formula; symmetry; functional; calculated band gap [eV]
ordered Cd0.25Zn0.75S0.5Se0.5; Amm2; evGW0@PBEsol; 2.2